Computed values

At the LAK level, a (110)-oriented tetragonal NaC surface in I4_1/acd, No. 142 (d_slab = 4.8 Å) shows a computed min. direct gap of 4.149 eV.